[DFT-r2SCAN] cesium copper selenide (CsCuSe) (#129): density = 5.56 g/cm³, energy above competing phases = 104 meV/atom, cohesive energy = 3.06 eV/atom
[DFT-r2SCAN] TiNiGa (P-62m), no spin: formation energy = -0.58 eV/atom
[r2SCAN+rVV10] Ga4B9N9Se4 (#166): volume = 14.0 Å³/atom
[DFT-r2SCAN] lithium neodymium sulfide (LiNdS2) (#8): formation energy = -1.98 eV/atom
[DFT-r2SCAN] calcium silver fluoride (CaAgF4) (#140): mass that the first step gives off as F2 = 5.7 %
[DFT-r2SCAN] zirconium iron cobalt antimonide (Zr2FeCoSb2) (#115): volume = 19.1 Å³/atom
[DFT-PBE] calcium iridium phosphide (CaIr2P2) (#152): formation energy = -0.91 eV/atom
[DFT-HSE06] potassium lithium copper arsenide (K3LiCu2As2) (#12): calculated least direct gap = 1.86 eV, density = 3.18 g/cm³, energy above competing phases = 15 meV/atom
[DFT-r2SCAN] Li6Ir2Ga3 intermetallic (#166): density = 7.01 g/cm³, energy above competing phases = 3 meV/atom, cohesive energy = 3.34 eV/atom, states at Fermi level = 0.31 per eV per atom
[DFT-r2SCAN] NaFe2O4 (P21/m) (remark: the magnetic order is undecided): net magnetic moment = 0.00 μB/atom
[r2SCAN+U+rVV10] manganese(III) chloride (MnCl3) (#12): formation energy = -1.25 eV/atom
[DFT-HSE06] β-titanium trichloride (#193): calculated band gap = 2.47 eV